Crystal; System; Method; Remark; Result
reaction H2* + Cl* → HCl* + H* on Ir(111) precovered with 5.8 I per nm²; in-plane cell area 1.03 nm²; harmonic transition-state theory on r2SCAN+rVV10//rev-vdW-DF2; "the same calculation in rev-vdW-DF2 missed its lab check on clean surfaces' barriers; an adsorbed state may be short-lived; only a state on top of the layer, and a chemisorbed one may have been missed"; "log10 k_fwd (s⁻¹ per site, unit coverages) at 200 °C 5.1; log10 k_fwd (s⁻¹ per site, unit coverages) at 300 °C 6.0; log10 k_fwd (s⁻¹ per site, unit coverages) at 400 °C 6.6"
H abstraction from adsorbed cyclo[CH2CH2CH2CH2CH2CH] giving adsorbed cyclo[CH2CH2CH2CH2CHCH] and adsorbed H on Ru/Si-terminated CsCl-type RuSi(110); -; harmonic transition-state theory on optB88-vdW//rev-vdW-DF2; the same calculation in rev-vdW-DF2 missed its lab check on barriers; "log10(k_f/s⁻¹) at 200 °C 3.2; log10(k_f/s⁻¹) at 300 °C 5.1; log10(k_f/s⁻¹) at 400 °C 6.4; log10(k_rev/s⁻¹) at 300 °C, per site at unit coverages 5.2"
*SiHCl3 → *SiCl3 + *H on CoSi2(111) (Si-terminated); -; harmonic transition-state theory on r2SCAN+rVV10//rev-vdW-DF2; the same calculation in rev-vdW-DF2 missed its lab check on barriers; "log10(k_f/s⁻¹) at 200 °C 7.3; log10(k_f/s⁻¹) at 300 °C 8.2; log10(k_f/s⁻¹) at 400 °C 8.8; log10(k_rev/s⁻¹) at 300 °C, per site at unit coverages -2.1; log10 of the reaction probability per gas-surface collision at 300 °C -4.5"
*AlI4 → *AlI3 + *I on Al3Ta(110) (Al-terminated); -; harmonic transition-state theory on rev-vdW-DF2; "this method missed its lab check on barriers; a bond is so stretched that an adsorbate may be little more than its pieces"; "log10(k_f/s⁻¹) at 200 °C 11.8; log10(k_f/s⁻¹) at 300 °C 11.9; log10(k_f/s⁻¹) at 400 °C 11.9"
the reaction BHCl2* → BHCl* + Cl* on Rh(111); -; harmonic transition-state theory on optB88-vdW//rev-vdW-DF2; "the same calculation in rev-vdW-DF2 missed its lab check on barriers; further bonds break past the saddle"; "log10(k_f/s⁻¹) at 200 °C 11.7; log10(k_f/s⁻¹) at 300 °C 11.9; log10(k_f/s⁻¹) at 400 °C 12.1; log10(k_rev/s⁻¹) at 300 °C, per site at unit coverages 9.3; log10 of the reaction probability per gas-surface collision at 300 °C 0.0"
Al(CH3)2Cl2* + CoCl* → Al(CH3)Cl2* + Co(CH3)Cl* on CoAl(110) (Al/Co termination); -; harmonic transition-state theory on optB88-vdW//rev-vdW-DF2; "the same calculation in rev-vdW-DF2 missed its lab check on barriers; a bond is so stretched that an adsorbate may be little more than its pieces; a pose with a barely broken bond is lower; the program warned about an electronic state; further bonds break past the saddle"; "log10 k_fwd (s⁻¹ per site, unit coverages) at 200 °C 3.8; log10 k_fwd (s⁻¹ per site, unit coverages) at 300 °C 5.3; log10 k_fwd (s⁻¹ per site, unit coverages) at 400 °C 6.3"
C2H5* → CH3CH* + H* on Mo(111); -; harmonic transition-state theory on optB88-vdW//rev-vdW-DF2; the same calculation in rev-vdW-DF2 missed its lab check on barriers; "log10(k_f/s⁻¹) at 200 °C 6.3; log10(k_f/s⁻¹) at 300 °C 7.5; log10(k_f/s⁻¹) at 400 °C 8.4; log10(k_rev/s⁻¹) at 300 °C, per site at unit coverages 5.8"
reaction HfN* → Hf* + N* on Hf/N-terminated HfN(100); -; harmonic transition-state theory on RPBE//rev-vdW-DF2; the program warned about an electronic state; "log10(k_f/s⁻¹) at 200 °C -21.3; log10(k_f/s⁻¹) at 300 °C -15.4; log10(k_f/s⁻¹) at 400 °C -11.3; log10(k_rev/s⁻¹) at 300 °C, per site at unit coverages 11.4"
reaction Ru(EtCp)(dmpd)* + O* → Ru(EtCp)* + CH3C(CH2)CHC(CH2)(CH3)O* on Ru(10-15); dmpd: 2,4-dimethylpentadienyl; harmonic transition-state theory on optB88-vdW//rev-vdW-DF2; "the same calculation in rev-vdW-DF2 missed its lab check on barriers; the saddle is only one stage's, and another may be higher; a lower path, on which other bonds change too, may exist; the barrier may be far too high, as the path may not begin at the reactant's lowest pose; DFT didn't follow the whole path"; "log10 k_fwd (s⁻¹ per site, unit coverages) at 200 °C -24.3; log10 k_fwd (s⁻¹ per site, unit coverages) at 300 °C -17.9; log10 k_fwd (s⁻¹ per site, unit coverages) at 400 °C -13.4; log10(k_rev/s⁻¹) at 300 °C, per site at unit coverages -20.9"
the reaction CH3CH(CH3)NCH2* → CH3CH(CH3)NCH* + H* on Ni/Si-terminated NiSi(111); -; harmonic transition-state theory on r2SCAN+rVV10//rev-vdW-DF2; the same calculation in rev-vdW-DF2 missed its lab check on barriers; "log10(k_f/s⁻¹) at 200 °C 6.2; log10(k_f/s⁻¹) at 300 °C 7.5; log10(k_f/s⁻¹) at 400 °C 8.4; log10(k_rev/s⁻¹) at 300 °C, per site at unit coverages 6.3; log10 of the reaction probability per gas-surface collision at 300 °C 0.0"
the reaction CH4* → CH3* + H* on Al/Sc-terminated Al3Sc(111); -; harmonic transition-state theory on optB88-vdW//rev-vdW-DF2; the same calculation in rev-vdW-DF2 missed its lab check on barriers; "log10(k_f/s⁻¹) at 200 °C -1.1; log10(k_f/s⁻¹) at 300 °C 1.1; log10(k_f/s⁻¹) at 400 °C 2.7; log10(k_rev/s⁻¹) at 300 °C, per site at unit coverages 2.7; log10 of the reaction probability per gas-surface collision at 300 °C -10.3"
the reaction MoO2Cl2* + H* → MoO2Cl* + HCl* on Si-terminated Mo5Si3(110); -; harmonic transition-state theory on rev-vdW-DF2; this method missed its lab check on barriers; "log10 k_fwd (s⁻¹ per site, unit coverages) at 200 °C -1.8; log10 k_fwd (s⁻¹ per site, unit coverages) at 300 °C 1.2; log10 k_fwd (s⁻¹ per site, unit coverages) at 400 °C 3.4; log10(k_rev/s⁻¹) at 300 °C, per site at unit coverages 8.7"
elementary step CH3OH* + * → CH3* + OH* on Ni(111); -; harmonic transition-state theory on r2SCAN+rVV10//rev-vdW-DF2; the same calculation in rev-vdW-DF2 missed its lab check on barriers; "log10(k_f/s⁻¹) at 200 °C -4.7; log10(k_f/s⁻¹) at 300 °C -1.7; log10(k_f/s⁻¹) at 400 °C 0.5; log10(k_rev/s⁻¹) at 300 °C, per site at unit coverages -11.0; log10 of the reaction probability per gas-surface collision at 300 °C -11.5"
reaction HMe-amd* → Me-amd* + H* on Al-terminated θ-CuAl2(001); HMe-amd: N,N'-dimethylacetamidine, Me-amd: N,N'-dimethylacetamidinate; harmonic transition-state theory on RPBE//rev-vdW-DF2; -; "log10(k_f/s⁻¹) at 200 °C 7.4; log10(k_f/s⁻¹) at 300 °C 8.6; log10(k_f/s⁻¹) at 400 °C 9.4; log10(k_rev/s⁻¹) at 300 °C, per site at unit coverages 1.6; log10 of the reaction probability per gas-surface collision at 300 °C -5.1"
the reaction Al(CH3)Cl2* → AlCl2* + CH3* on Al/Ir-terminated IrAl(110); -; harmonic transition-state theory on optB88-vdW//rev-vdW-DF2; "the same calculation in rev-vdW-DF2 missed its lab check on barriers; an earlier saddle may be higher; only an estimate, as no saddle converged"; "log10(k_f/s⁻¹) at 200 °C 10.2; log10(k_f/s⁻¹) at 300 °C 10.5; log10(k_f/s⁻¹) at 400 °C 10.7; log10(k_rev/s⁻¹) at 300 °C, per site at unit coverages 8.7; log10 of the reaction probability per gas-surface collision at 300 °C 0.0"
surface dissociation step CHOH* + * → COH* + H* on Al/Ni-terminated NiAl(110); -; harmonic transition-state theory on optB88-vdW//rev-vdW-DF2; the same calculation in rev-vdW-DF2 missed its lab check on barriers; "log10(k_f/s⁻¹) at 200 °C 5.4; log10(k_f/s⁻¹) at 300 °C 6.9; log10(k_f/s⁻¹) at 400 °C 8.0; log10(k_rev/s⁻¹) at 300 °C, per site at unit coverages 6.1"
CHNH* dissociation into CNH* and H* on the Si-terminated C49-TiSi2(021) surface (a < c < b); -; harmonic transition-state theory on rev-vdW-DF2; this method missed its lab check on barriers; "log10(k_f/s⁻¹) at 200 °C 7.4; log10(k_f/s⁻¹) at 300 °C 8.4; log10(k_f/s⁻¹) at 400 °C 9.0; log10(k_rev/s⁻¹) at 300 °C, per site at unit coverages 9.5"
SiClI3* ⟶ SiClI2* + I* at the Ni-terminated (100) facet of δ-phase Ni2Si (lattice constants b < a < c); -; harmonic transition-state theory on RPBE//rev-vdW-DF2; "the saddle has no imaginary mode on a rigid slab; the barrier may be too low, as DFT didn't follow the whole path; the saddle is mainly another motion than the bond's breaking"; "log10(k_f/s⁻¹) at 200 °C 12.0; log10(k_f/s⁻¹) at 300 °C 12.1; log10(k_f/s⁻¹) at 400 °C 12.2; log10 of the reaction probability per gas-surface collision at 300 °C -1.1"
MoNCl4* → MoNCl3* + Cl* on the Mo/N-terminated β-Mo2N(001) surface; -; harmonic transition-state theory on rev-vdW-DF2; this method missed its lab check on barriers; "log10(k_f/s⁻¹) at 200 °C 5.7; log10(k_f/s⁻¹) at 300 °C 6.9; log10(k_f/s⁻¹) at 400 °C 7.7; log10(k_rev/s⁻¹) at 300 °C, per site at unit coverages -2.8"
I loss from MoOI4* to give MoOI3* and I* on the Si-terminated (10-11) facet of hexagonal-phase MoSi2; -; harmonic transition-state theory on optB88-vdW//rev-vdW-DF2; "the same calculation in rev-vdW-DF2 missed its lab check on barriers; the saddle has no imaginary mode on a rigid slab; the saddle is mainly another motion than the bond's breaking; further bonds break past the saddle"; "log10(k_f/s⁻¹) at 200 °C 10.7; log10(k_f/s⁻¹) at 300 °C 11.0; log10(k_f/s⁻¹) at 400 °C 11.2; log10 of the reaction probability per gas-surface collision at 300 °C 0.0"
*CH3OH → *CH3O + *H on Al3Ti(110) (Al-terminated); -; harmonic transition-state theory on rev-vdW-DF2; this method missed its lab check on barriers; "log10(k_f/s⁻¹) at 200 °C 9.0; log10(k_f/s⁻¹) at 300 °C 9.7; log10(k_f/s⁻¹) at 400 °C 10.2; log10(k_rev/s⁻¹) at 300 °C, per site at unit coverages 1.4; log10 of the reaction probability per gas-surface collision at 300 °C -0.8"
the reaction cyclo[CH(CH3)CH2CH2CH2CH2]* → cyclo[C(CH3)CH2CH2CH2CH2]* + H* on Pt(111); -; harmonic transition-state theory on RPBE//rev-vdW-DF2; the reactant is unbound in this method, so this means little; "log10(k_f/s⁻¹) at 200 °C 1.0; log10(k_f/s⁻¹) at 300 °C 3.0; log10(k_f/s⁻¹) at 400 °C 4.4"
Al(Me-amd)Cl* + Cl* formation from Al(Me-amd)Cl2* on the Al/Rh-terminated (110) facet of RhAl; Me-amd: N,N'-dimethylacetamidinate; harmonic transition-state theory on rev-vdW-DF2; this method missed its lab check on barriers; "log10(k_f/s⁻¹) at 200 °C 12.6; log10(k_f/s⁻¹) at 300 °C 12.7; log10(k_f/s⁻¹) at 400 °C 12.8; log10(k_rev/s⁻¹) at 300 °C, per site at unit coverages 10.0; log10 of the reaction probability per gas-surface collision at 300 °C 0.0"
reaction CN* → C* + N* on Si-terminated IrSi(011) (axes b < a < c); -; harmonic transition-state theory on r2SCAN+rVV10//rev-vdW-DF2; "the same calculation in rev-vdW-DF2 missed its lab check on barriers; the barrier may be too low, as DFT didn't follow the whole path"; "log10(k_f/s⁻¹) at 200 °C -21.1; log10(k_f/s⁻¹) at 300 °C -15.2; log10(k_f/s⁻¹) at 400 °C -11.1; log10(k_rev/s⁻¹) at 300 °C, per site at unit coverages 2.6"